Simulation summary

HSE06 predicts that the (F_O + N_O) complex in ferroelectric orthorhombic hafnium oxide (charge -1, spin 1/2, on the O site with 3 Hf at a mean 2.10 Å and the O site with 4 Hf at a mean 2.18 Å, about C1 symmetry, nucleus: Hf with 6 O at 2.07 to 2.42 Å and 1 F at 2.15 Å, with the most spin) (remark: hardly checked against measurements for such a metal; this charge is never the stable one; the electron may be partly the host's own; the orbital term is left out, and may be large; the isotropic part lacks core polarization) has a principal ¹⁷⁷Hf hyperfine value (smallest in size) of 3.38 MHz, a principal ¹⁷⁷Hf hyperfine value (middle in size) of -11.5 MHz and a principal ¹⁷⁷Hf hyperfine value (largest in size) of -21.0 MHz.
r²SCAN gives Li_Zn at the Zn core of the 30° Shockley partial dislocation in zinc sulfide in F-43m (Burgers vector 1/6⟨112⟩, line along ⟨110⟩, glide plane (111), core structure: glide set, unreconstructed, one defect per 15.2 Å of line) a distance from Li to its nearest atom (at the core, charge -1) of 2.27 Å, a Löwdin charge of Li (at the core, charge -1) of 0.62 e, a distance of its best site from the core's centre (charge -1) of 0.1 Å and an excess Voronoi volume of its best site in the clean core (charge -1) of 14.1 %.
HSE06-D3(BJ)//r2SCAN+rVV10 predicts that the etch step *Al + *NH + HF(g) + HF(g) → *Al-F + *NH-H + HF(g) (HF splitting its H-F bond over Al and NH, with a second HF as the proton's relay) on AlN(10-10) surface passivated with one fluorine atom on every top-layer aluminum and one hydrogen atom on every top-layer nitrogen (0.93 nm² cell) has a calculated gap of the thin slab with its surface states (before the step) of 6.05 eV, a highest occupied level of the slab (before the step, relative to vacuum) of -9.18 eV and a lowest unoccupied level of the slab (before the step, relative to vacuum) of -3.14 eV.
BEEF-vdW on rev-vdW-DF2 geometries gives an ordered monolayer of the carboxylic acid C7H6O2 (R-COOH → RCOO* + H*, R = phenyl, H* on a surface anion) on adsorbate-free rutile-type TiO2(110) (5.23 molecules per nm², 2 per cell) (remark: this kind of calculation missed its lab check; sensitive to the slab's thickness; such changes were mostly too negative; not every molecule is bonded to the surface; protons moved, so the layer isn't quite the equation's product) a change in work function on coating (the step in the vacuum level, with no band bending) of -2.39 eV.
RPBE//rev-vdW-DF2 gives Ni(EtCp) adsorbed on Al-terminated NiAl(100) (remark: the same calculation in rev-vdW-DF2 missed its lab check) a formation energy (against Ni(s), CH4(g) and H2(g)) of 6.27 eV.
r2SCAN on HSE06 geometries gives Nb on Zr's site next to a vacancy of O in monoclinic ZrO2 in P21/c (charge +2, spin 1/2, on the O site with 3 Zr at a mean 2.09 Å, about C1 symmetry, nucleus: O with 1 Nb at 2.00 Å and 3 Zr at 2.19 to 2.32 Å, 2.0 Å from the atom with the most spin) a quadrupole coupling eQVzz/h of ¹⁷O of 1.46 MHz and a net spin on the atom (in its Voronoi cell) of 0.029 electrons.
HSE06 gives the (B_Si + Na_i) complex in alpha-quartz silica in P3221 (charge +1, spin 1/2, about C1 symmetry, nucleus: B with 3 O at 1.35 to 1.39 Å, part of the defect, 2.57 Å from the atom with the most spin) (remark: not fully relaxed; in a test radical the isotropic part was over 25% off the all-electron value) a principal ¹¹B hyperfine value (smallest in size) of -1.25 MHz, a principal ¹¹B hyperfine value (middle in size) of -1.75 MHz, a principal ¹¹B hyperfine value (largest in size) of 1.90 MHz and a core-polarization part of the isotropic ¹¹B hyperfine coupling of 0.10 MHz.
PW6B95-D3(BJ)//ωB97X-D3(BJ) predicts that the reactant complex of the gas-phase oxidative addition Rh(C2H4)Cp + SiHCl3 → RhH(SiCl3)(C2H4)Cp (singlet) (remark: not checked against measurements) has an enthalpy at 298 K relative to the separated reactants of -58.2 kJ/mol.
PBEsol predicts that cobalt in P63/mmc (in tension along [10-11], other stresses relaxed) has a transverse strain (perpendicular to the load and to [-12-10], at 1% tensile strain) of -0.3 %, a transverse strain (perpendicular to the load and to [-12-10], at 2.5% tensile strain) of -0.8 %, a transverse strain (perpendicular to the load and to [-12-10], at 5% tensile strain) of -1.6 %, a transverse strain (perpendicular to the load and to [-12-10], at 6.2% tensile strain) of -2.1 %, a transverse strain (perpendicular to the load and to [-12-10], at 7.5% tensile strain) of -2.9 % and a transverse strain (perpendicular to the load and to [-12-10], at 8.1% tensile strain) of -3.5 %.
RPBE on rescaled r2SCAN geometries predicts that an unsupported (100) film with a thickness of 1.24 nm, made of triniobium aluminide in Pm-3n (9 atomic layers, both faces Al/Nb-terminated, 300 K, current along the less conductive in-plane <100> axis) (remark: not checked against measurements; functionals differ widely on its moments) has a ballistic conductance per width of 8.00 G₀/nm, a ballistic conductance per cross-sectional area of 0.498 ×10¹⁵ S/m², a ratio to the bulk's ballistic conductance per area of 0.518 and a ratio to the bulk's conductivity (at the same constant relaxation time) of 0.399.
HSE06 ΔSCF predicts that a C atom (bonded to 2 H at 1.08 to 1.10 Å and 2 Si at 1.96 to 1.99 Å; bonded to the added H; 0.7 Å into the amorphous SiO2 from the interface at the Si face (0001) of 4H-SiC) at interstitial H (charge +1; 1.1 Å into the amorphous SiO2 from the interface at the Si face (0001) of 4H-SiC) in a stack of 4H-SiC substrate with its polar faces covered by nitrided SiO2 (remark: atoms' shifts narrowly missed their lab check; one small model of the interface; includes this model's interface dipole) has a core-level C 1s binding-energy shift (relative to the mean line inside the 4H-SiC without the defect) of 0.95 eV.
ωB97X-D3(BJ) gives the transition state of the gas-phase abstraction Rh(MeCp)(chd) + Br → Rh(cyclo[CH2CHCHCHCHCH])(MeCp) + HBr (doublet path; chd: 1,3-cyclohexadiene) a magnitude of the imaginary frequency of 805 cm-1, a total Hirshfeld charge on the first reactant's atoms of 0.25 e and a net spin population on the first reactant's atoms of 0.74.